Al2VO(BO3)2 in R32 was studied in r2SCAN+U, where its θ_CW equals -19 K.